Computed values

ordered YSc₀.₅In₀.₅N₂ (Cmmm) (at a pressure of 4 GPa) was studied in GGA-PBEsol (remark: doubtful), where its static dielectric constant equals 76.3.